We ran DFT (r2SCAN) on ordered Cs0.5Rb0.5AlS2 [C2] (-3% strain applied along the [010] axis) and found that its lowest optical phonon at the zone centre (negative if imaginary) is 33.70 cm⁻¹, its mean electronic relative permittivity is 3.272 and its long-wavelength refractive index (mean over directions) is 1.809.